{"compound": "gallium nitride", "system": "As–Ca defect pair (As(N)–Ca(Ga)), q = +2, S = 1/2, approximately C1 symmetry", "method": "PBEsol on HSE06 geometries", "net spin on all the As atoms [electrons]": 0.36, "net spin on all the Ca atoms [electrons]": 0.02, "net spin on all the Ga atoms [electrons]": 0.13, "net spin on all the N atoms [electrons]": 0.49}